First-principles data

Within r2SCAN+rVV10, Sb36Ge31Se33 glass (remark: a learned potential made the glass) is found to have a density of 5.348 g/cm³, a Young's modulus of 31.739 GPa, a mean coordination of 3.077, a mean bond length of 2.628 Å and a formation energy of -0.022 eV/atom.
non-crystalline Zr67Ti33 was studied in r2SCAN (remark: a learned potential made the glass; some cells are partly ordered; this method failed its lab check), where its total thermal conductivity (100 K) equals 2.11 W/(m K), its total thermal conductivity (150 K) equals 2.98 W/(m K), its total thermal conductivity (200 K) equals 3.82 W/(m K), its total thermal conductivity (250 K) equals 4.64 W/(m K), its total thermal conductivity (400 K) equals 7.13 W/(m K) and its total thermal conductivity (500 K) equals 8.83 W/(m K).
As5Te78S11Se6 glass was studied in r2SCAN+rVV10 (remark: a learned potential made the glass), where its harmonic heat capacity (100 K) equals 0.181 J/(g K), its harmonic heat capacity (150 K) equals 0.201 J/(g K), its harmonic heat capacity (200 K) equals 0.209 J/(g K), its harmonic heat capacity (250 K) equals 0.214 J/(g K), its harmonic heat capacity (300 K) equals 0.217 J/(g K) and its harmonic heat capacity (400 K) equals 0.220 J/(g K).
C40Si36N24 glass (ρ = 2.122 g/cm³) was studied in r2SCAN+rVV10 (remark: a learned potential made the glass; this method failed its lab check; its conductivities tend to be low), where its Allen-Feldman thermal conductivity at 300 K equals 0.923 W/(m K) and its thermal diffusivity at 300 K equals 0.549 mm²/s.
Si0.61B0.39O1.247N0.372 glass was studied in r2SCAN+rVV10 (remark: a learned potential made the glass), where its harmonic heat capacity (500 K) equals 1.05 J/(g K) and its harmonic heat capacity (600 K) equals 1.13 J/(g K).
Within r2SCAN, amorphous Ta76Ni12Si12 (remark: a learned potential made the glass) is found to have a density of 14.5 g/cm³.
Within r2SCAN, Eu_Si in Si33.33O66.67 glass (mean over sites, Fermi level at the valence band's top, against distorted bcc Eu and Si) (remark: the same calculation in HSE06 failed its lab check; a learned potential made the glass) is found to have a formation energy (charge 0) of 3.95 eV, a formation energy (charge -1) of 5.53 eV and a formation energy (charge -2) of 11.39 eV.
Sb45Te55 glass was studied in r2SCAN+rVV10 (remark: a learned potential made the glass), where its harmonic heat capacity (500 K) equals 0.198 J/(g K) and its harmonic heat capacity (600 K) equals 0.199 J/(g K).
Within HSE06, H on O's site in amorphous La2Hf2O7 (mean over sites, Fermi level at the valence band's top, against H2 molecules and O2 molecules) (remark: this method failed its lab check; a learned potential made the glass; the carrier often lies away from the defect) is found to have a formation energy (charge 0) of 5.43 eV and a formation energy (charge -1) of 9.81 eV.
67Nb2O5-33La2O3 glass (mol%) was studied in r2SCAN+rVV10 (remark: a learned potential made the glass; this method failed its lab check; its conductivities tend to be low), where its Allen-Feldman thermal conductivity at 300 K equals 0.714 W/(m K) and its thermal diffusivity at 300 K equals 0.324 mm²/s.
Within r2SCAN+rVV10, amorphous Ga19Ge14Te67 (remark: a learned potential made the glass; its conductivities tend to be high) is found to have a Cahill-Pohl minimum thermal conductivity at 300 K of 0.27 W/(m K), a Cahill-Pohl minimum thermal conductivity at high temperature of 0.27 W/(m K), a longitudinal speed of sound of 2.42 km/s and a transverse speed of sound of 1.33 km/s.
Within HSE06, electrons trapped by the film itself in amorphous HfAl2O5 (mean over sites) (remark: this method missed its lab check; a learned potential made the glass) is found to have a vertical level above valence band (charge -1 to 0) of 3.67 eV, a vertical level below conduction band (charge -1 to 0) of 2.06 eV, a vertical level above valence band (charge -2 to -1) of 3.56 eV and a vertical level below conduction band (charge -2 to -1) of 2.17 eV.